DFT results

When KPb2ScCl8 (P2/m) is calculated with r²SCAN shifted to the HSE06 gap with spin–orbit coupling, the photon energy hν at the 1 per micron onset of direct absorption is 4.19 eV, the computed absorption onset energy minus bandgap is 0.23 eV, the photon energy hν at the 10 per micron onset of direct absorption is 4.40 eV, the linear absorption coefficient (direct transitions, 589 nm) is 0.00 per μm and the ideal solar conversion efficiency of a 0.5 micron thick PV cell without phonon-assisted absorption is 0.0 %.
We ran r²SCAN shifted to the HSE06 gap on RbGa2P5O16 (Pc) and found that its photon energy hν at the 1 per micron onset of direct absorption is 7.66 eV, its computed absorption onset energy minus bandgap is 0.96 eV, its photon energy hν at the 10 per micron onset of direct absorption is 8.48 eV, its linear absorption coefficient (direct transitions, 589 nm) is 0.00 per μm and its ideal solar conversion efficiency of a 0.5 micron thick PV cell without phonon-assisted absorption is 0.0 %.
We ran r²SCAN+rVV10 shifted to the HSE06 gap on C12H15NO8S (P21) and found that its photon energy hν at the 1 per micron onset of direct absorption is 6.55 eV, its computed absorption onset energy minus bandgap is 0.06 eV, its photon energy hν at the 10 per micron onset of direct absorption is 6.55 eV, its linear absorption coefficient (direct transitions, 589 nm) is 0.00 per μm and its ideal solar conversion efficiency of a 0.5 micron thick PV cell without phonon-assisted absorption is 0.0 %.
We ran r²SCAN+rVV10 shifted to the HSE06 gap on CaMgPBr (R-3m) and found that its photon energy hν at the 1 per micron onset of direct absorption is 3.99 eV, its computed absorption onset energy minus bandgap is 1.20 eV, its photon energy hν at the 10 per micron onset of direct absorption is 4.08 eV, its linear absorption coefficient (direct transitions, 589 nm) is 0.00 per μm and its ideal solar conversion efficiency of a 0.5 micron thick PV cell without phonon-assisted absorption is 0.3 %.
When KSr2PuBr8 (P2/m) is calculated with r²SCAN+rVV10 shifted to the HSE06 gap, the photon energy hν at the 1 per micron onset of direct absorption is 4.80 eV, the computed absorption onset energy minus bandgap is 1.35 eV, the photon energy hν at the 10 per micron onset of direct absorption is 5.96 eV, the linear absorption coefficient (direct transitions, 589 nm) is 0.00 per μm and the ideal solar conversion efficiency of a 0.5 micron thick PV cell without phonon-assisted absorption is 0.1 %.
When RbCrF4 (C2/c) is calculated with r²SCAN+U shifted to the HSE06 gap, the photon energy hν at the 1 per micron onset of direct absorption is 5.84 eV, the computed absorption onset energy minus bandgap is 0.82 eV, the photon energy hν at the 10 per micron onset of direct absorption is 6.87 eV, the linear absorption coefficient (direct transitions, 589 nm) is 0.00 per μm and the ideal solar conversion efficiency of a 0.5 micron thick PV cell without phonon-assisted absorption is 0.0 %.
When K2TaH7 (C2/c) is calculated with r²SCAN shifted to the HSE06 gap, the photon energy hν at the 1 per micron onset of direct absorption is 3.70 eV, the computed absorption onset energy minus bandgap is 0.05 eV, the photon energy hν at the 10 per micron onset of direct absorption is 3.75 eV, the linear absorption coefficient (direct transitions, 589 nm) is 0.00 per μm and the ideal solar conversion efficiency of a 0.5 micron thick PV cell without phonon-assisted absorption is 0.5 %.
We ran r²SCAN shifted to the HSE06 gap on Cu3TaSe2S2 (Cmm2) and found that its photon energy hν at the 1 per micron onset of direct absorption is 3.20 eV, its computed absorption onset energy minus bandgap is 0.60 eV, its photon energy hν at the 10 per micron onset of direct absorption is 3.35 eV, its linear absorption coefficient (direct transitions, 589 nm) is 0.00 per μm and its ideal solar conversion efficiency of a 0.5 micron thick PV cell without phonon-assisted absorption is 2.3 %.
We ran r²SCAN+rVV10 shifted to the HSE06 gap on C13H12N2O4 (P2_1) and found that its photon energy hν at the 1 per micron onset of direct absorption is 3.86 eV, its computed absorption onset energy minus bandgap is 0.01 eV, its photon energy hν at the 10 per micron onset of direct absorption is 3.90 eV, its linear absorption coefficient (direct transitions, 589 nm) is 0.00 per μm and its ideal solar conversion efficiency of a 0.5 micron thick PV cell without phonon-assisted absorption is 0.1 %.
When C15H12N2OS (P-1) is calculated with r²SCAN+rVV10 shifted to the HSE06 gap, the photon energy hν at the 1 per micron onset of direct absorption is 3.71 eV, the computed absorption onset energy minus bandgap is 0.12 eV, the photon energy hν at the 10 per micron onset of direct absorption is 3.98 eV, the linear absorption coefficient (direct transitions, 589 nm) is 0.00 per μm and the ideal solar conversion efficiency of a 0.5 micron thick PV cell without phonon-assisted absorption is 0.5 %.
We ran r²SCAN+rVV10 shifted to the HSE06 gap on Rb3GeSe3 (C2/m) and found that its photon energy hν at the 1 per micron onset of direct absorption is 2.80 eV, its computed absorption onset energy minus bandgap is 0.08 eV, its photon energy hν at the 10 per micron onset of direct absorption is 3.11 eV, its linear absorption coefficient (direct transitions, 589 nm) is 0.00 per μm and its ideal solar conversion efficiency of a 0.5 micron thick PV cell without phonon-assisted absorption is 6.7 %.
We ran r²SCAN+rVV10 shifted to the HSE06 gap on Sn(HF2)F3 (C2/c) and found that its photon energy hν at the 1 per micron onset of direct absorption is 6.77 eV, its computed absorption onset energy minus bandgap is 0.23 eV, its photon energy hν at the 10 per micron onset of direct absorption is 7.69 eV, its linear absorption coefficient (direct transitions, 589 nm) is 0.00 per μm and its ideal solar conversion efficiency of a 0.5 micron thick PV cell without phonon-assisted absorption is 0.0 %.
We ran r²SCAN shifted to the HSE06 gap with spin–orbit coupling on Rb2Bi(IO3)5 (Aem2) and found that its photon energy hν at the 1 per micron onset of direct absorption is 4.07 eV, its computed absorption onset energy minus bandgap is 0.12 eV, its photon energy hν at the 10 per micron onset of direct absorption is 4.36 eV, its linear absorption coefficient (direct transitions, 589 nm) is 0.00 per μm and its ideal solar conversion efficiency of a 0.5 micron thick PV cell without phonon-assisted absorption is 0.0 %.
When Ga3AlO6 (R-3) is calculated with r²SCAN shifted to the HSE06 gap, the photon energy hν at the 1 per micron onset of direct absorption is 5.46 eV, the computed absorption onset energy minus bandgap is 0.18 eV, the photon energy hν at the 10 per micron onset of direct absorption is 6.22 eV, the linear absorption coefficient (direct transitions, 589 nm) is 0.00 per μm and the ideal solar conversion efficiency of a 0.5 micron thick PV cell without phonon-assisted absorption is 0.0 %.
We ran r²SCAN+U+rVV10 shifted to the HSE06 gap on K4MnBr6 (R-3c) and found that its photon energy hν at the 1 per micron onset of direct absorption is 5.17 eV, its computed absorption onset energy minus bandgap is 0.40 eV, its photon energy hν at the 10 per micron onset of direct absorption is 5.75 eV, its linear absorption coefficient (direct transitions, 589 nm) is 0.00 per μm and its ideal solar conversion efficiency of a 0.5 micron thick PV cell without phonon-assisted absorption is 0.0 %.
We ran r²SCAN shifted to the HSE06 gap on K2H2P2O6·H2O (P2_1/c) and found that its photon energy hν at the 1 per micron onset of direct absorption is 7.09 eV, its computed absorption onset energy minus bandgap is 0.41 eV, its photon energy hν at the 10 per micron onset of direct absorption is 7.40 eV, its linear absorption coefficient (direct transitions, 589 nm) is 0.00 per μm and its ideal solar conversion efficiency of a 0.5 micron thick PV cell without phonon-assisted absorption is 0.0 %.
We ran r²SCAN shifted to the HSE06 gap on CsGdO2 (R-3m) and found that its photon energy hν at the 1 per micron onset of direct absorption is 4.14 eV, its computed absorption onset energy minus bandgap is 0.19 eV, its photon energy hν at the 10 per micron onset of direct absorption is 5.77 eV, its linear absorption coefficient (direct transitions, 589 nm) is 0.00 per μm and its ideal solar conversion efficiency of a 0.5 micron thick PV cell without phonon-assisted absorption is 0.0 %.
We ran r²SCAN+rVV10 shifted to the HSE06 gap on C12H18N4Se2 (C2/c) and found that its photon energy hν at the 1 per micron onset of direct absorption is 4.19 eV, its computed absorption onset energy minus bandgap is 0.26 eV, its photon energy hν at the 10 per micron onset of direct absorption is 4.23 eV, its linear absorption coefficient (direct transitions, 589 nm) is 0.00 per μm and its ideal solar conversion efficiency of a 0.5 micron thick PV cell without phonon-assisted absorption is 0.0 %.
When PtSnO4 (C2/m) is calculated with r²SCAN+rVV10 shifted to the HSE06 gap, the photon energy hν at the 1 per micron onset of direct absorption is 4.08 eV, the computed absorption onset energy minus bandgap is 0.29 eV, the photon energy hν at the 10 per micron onset of direct absorption is 4.21 eV, the linear absorption coefficient (direct transitions, 589 nm) is 0.00 per μm and the ideal solar conversion efficiency of a 0.5 micron thick PV cell without phonon-assisted absorption is 0.0 %.
When Sr3SeO6 (P2_1/c) is calculated with r²SCAN shifted to the HSE06 gap, the photon energy hν at the 1 per micron onset of direct absorption is 5.14 eV, the computed absorption onset energy minus bandgap is 0.39 eV, the photon energy hν at the 10 per micron onset of direct absorption is 5.88 eV, the linear absorption coefficient (direct transitions, 589 nm) is 0.00 per μm and the ideal solar conversion efficiency of a 0.5 micron thick PV cell without phonon-assisted absorption is 0.0 %.
When NaAuF5 (P-1) is calculated with r²SCAN shifted to the HSE06 gap, the photon energy hν at the 1 per micron onset of direct absorption is 3.71 eV, the computed absorption onset energy minus bandgap is 0.07 eV, the photon energy hν at the 10 per micron onset of direct absorption is 4.49 eV, the linear absorption coefficient (direct transitions, 589 nm) is 0.00 per μm and the ideal solar conversion efficiency of a 0.5 micron thick PV cell without phonon-assisted absorption is 0.5 %.
We ran r²SCAN+U shifted to the HSE06 gap on Na2CuFeF7 (Cc) and found that its photon energy hν at the 1 per micron onset of direct absorption is 4.04 eV, its computed absorption onset energy minus bandgap is 0.00 eV, its photon energy hν at the 10 per micron onset of direct absorption is 4.82 eV, its linear absorption coefficient (direct transitions, 589 nm) is 0.00 per μm and its ideal solar conversion efficiency of a 0.5 micron thick PV cell without phonon-assisted absorption is 0.0 %.
We ran r²SCAN+rVV10 shifted to the HSE06 gap on CuSH (P2_1) and found that its photon energy hν at the 1 per micron onset of direct absorption is 2.81 eV, its computed absorption onset energy minus bandgap is 0.05 eV, its photon energy hν at the 10 per micron onset of direct absorption is 3.84 eV, its linear absorption coefficient (direct transitions, 589 nm) is 0.00 per μm and its ideal solar conversion efficiency of a 0.5 micron thick PV cell without phonon-assisted absorption is 6.4 %.
When Li2AtBr (P3m1) is calculated with r²SCAN shifted to the HSE06 gap with spin–orbit coupling, the photon energy hν at the 1 per micron onset of direct absorption is 3.43 eV, the computed absorption onset energy minus bandgap is 0.24 eV, the photon energy hν at the 10 per micron onset of direct absorption is 5.03 eV, the linear absorption coefficient (direct transitions, 589 nm) is 0.00 per μm and the ideal solar conversion efficiency of a 0.5 micron thick PV cell without phonon-assisted absorption is 1.7 %.